DFT results

Task: estimate the HSE06+D3 result for rhombohedral YOCl.
Answer: calculated Eg 5.8 eV

Task: estimate the r2SCAN+rVV10 result for monoclinic K2NbCl4F2 in C2/m.
Answer: net magnetic moment μ 0.0 Bohr magnetons per atom

Task: estimate the r2SCAN meta-GGA result for rhombohedral BaPbTi2O6 (barium lead titanium oxide) in R3m.
Answer: mass density 6.96 g cm⁻³, signed distance to the hull of all other phases (positive above) 8 meV atom⁻¹ and cohesive energy 6.09 eV atom⁻¹

Task: estimate the r2SCAN meta-GGA result for monoclinic Be2VN3 (beryllium vanadium nitride) in Cc.
Answer: mean atomic volume 9 Å3/atom

Q: What does HSE06 hybrid DFT give for orthorhombic Ra2MnIF5 in Immm?
A: The calculated lowest direct bandgap is 5.31 eV and the mass density is 6.22 g cm⁻³.

Q: What does r2SCAN meta-GGA give for Hf2NiS in P63/mmc?
A: The modulus of rigidity (G) is 52 GPa and the tensile modulus is 138 GPa.

Task: estimate the PBEsol+DMFT at 600 K result for CoVO3 in P-1 (double counting: following, kelvin: 600).
Answer: smaller of the magnetic-ion shares of the valence and conduction band edge states in DMFT, taken as 0 when no gap exists or a wide band sets it 0.0 %

Task: estimate the r2SCAN+rVV10 result for orthorhombic PuSeI in Pmmn.
Answer: mass density 6.72 g cm⁻³, signed distance to the hull of all other phases (positive above) 42 meV atom⁻¹ and cohesive energy 4.28 eV atom⁻¹

Q: What does r2SCAN meta-GGA give for triclinic (H3O)Na2(HSO4)(SO4)·H2O in P1?
A: The net magnetic moment μ is 0.0 Bohr magnetons per atom.

Q: What does r2SCAN meta-GGA give for orthorhombic AgTiVS4 (silver titanium vanadium sulfide) in Imma?
A: The net magnetic moment μ is 0.0 Bohr magnetons per atom.

Task: estimate the r2SCAN meta-GGA result for monoclinic U11N9 (uranium nitride) in C2/m.
Answer: mass density 14.71 g cm⁻³, signed distance to the hull of all other phases (positive above) 48 meV atom⁻¹, cohesive energy 6.48 eV atom⁻¹ and Fermi-level density of states 0.84 per eV per atom

Q: What does HSE06 hybrid DFT give for monoclinic TlAg2AuS2 (thallium silver gold sulfide) in C2/m?
A: The calculated lowest direct bandgap is 1.58 eV.

Q: What does r2SCAN0 give for monoclinic Si2O3(SO4) in C2?
A: The mean atomic volume is 14 Å3/atom.

Q: What does r2SCAN meta-GGA give for rhombohedral FeAuO2 (iron gold oxide) in R-3m?
A: The largest atomic magnetic moment is 3.86 μ_B, the magnetization is 0.00 T and the lowest energy among non-FM spin configurations, referenced to FM is -42 meV per magnetic atom.

Q: What does r2SCAN+rVV10 give for orthorhombic Zn2NI in Pnma?
A: The net magnetic moment μ is 0.0 Bohr magnetons per atom.

Q: What does HSEsol give for hexagonal CsCuTe (cesium copper telluride) in P63/mmc?
A: The mean atomic volume is 33 Å3/atom.